Simulation summary

formula  symmetry  case  theory  electron effective mass [mₑ]
monoclinic CdMnSe2  Cm  (001) in-plane biaxial strain of +0.8%  r2SCAN  0.17
NaLiV2Se3S  C2/m  -1.5% biaxial strain in the (001) plane  HSE06  0.58